DFT results

| crystal | symmetry | functional | result |
|---|---|---|---|
| Zr3Zn3N | Fd-3m | r2SCAN+SOC | N(E) within ~0.4 eV of E_F 0.605 states/eV per atom |
| Co3Ti3Ge2Si | P-62m | PBEsol | unit-cell edge length a 6.078 Å; c-axis length 3.658 Å |